{"formula": "AgHg2InS4", "sg": "Cm", "case": "electrons", "xc": "HSE06 + spin-orbit coupling", "thermopower S with 1e+18 carriers/cm³ at 900 K [μV/K]": -333, "thermopower S with 1e+19 carriers/cm³ at 900 K [μV/K]": -184, "thermopower S with 1e+20 carriers/cm³ at 900 K [μV/K]": -67}
{"formula": "Bi3 Sb1 Te6", "sg": "R-3m", "case": "n-type carriers", "xc": "r2SCAN + spin-orbit coupling", "remark": "The undoped crystal's own electrons and holes change the coefficient by 10 μV/K or more up to 10¹⁹ per cm³ at 300 K, up to 10¹⁹ at 600 K and up to 10²⁰ at 900 K, and the second set's often at heavier doping and lower temperature too. Those values, of which some even have their sign reversed, hang on the gap, and on giving electrons and holes the same relaxation time. r2SCAN usually makes a gap too narrow. HSE06 gives these bands a gap of 0.12 eV", "thermopower S with 1e+18 carriers/cm³ at room temperature [μV/K]": -3, "thermopower S with 1e+19 carriers/cm³ at room temperature [μV/K]": -192, "thermopower S with 1e+20 carriers/cm³ at room temperature [μV/K]": -57}